Formula & Symmetry & Case & Theory & Remark & Vibrational frequency below which modes carry 50% of the phonon heat flux [THz] & Cutoff phonon mean free path for 50% accumulation of κ_lat [nm] \\
\hline
3C-SiC & F-43m & Hf on Si's site, neutral, 1e20 defects/cm³, 300 K, relaxation-time approximation & PBEsol (partly with r2SCAN force constants) + T-matrix and Boltzmann transport & the same calculation in r2SCAN missed its lab check; from a small supercell, whose images affect the defect strongly & 6.4 & 67 \\